Simulation summary

Cr4B in P-4m2 by DFT (r2SCAN) => magnetic moment per atom 0.0 μ_B/atom
Zr3N2 in R-3c by DFT (r2SCAN) => magnetic moment per atom 0.0 μ_B/atom
Mo2Fe3Si in P63/mmc by DFT (r2SCAN) => magnetic moment per atom 1.2 μ_B/atom
Fe7OsPt8 in I4/mmm by DFT (r2SCAN) => magnetic moment per atom 1.6 μ_B/atom
AgAlO3 in Pmma by DFT (r2SCAN) => magnetic moment per atom 0.0 μ_B/atom
Ca7Ni20H23 in Cmmm by DFT (r2SCAN) (remark: the magnetic order is undecided) => magnetic moment per atom 0.2 μ_B/atom
CrAg in P4/mmm by DFT (r2SCAN) => magnetic moment per atom 0.0 μ_B/atom
ZrAuTl in F-43m by DFT (r2SCAN) => magnetic moment per atom 0.0 μ_B/atom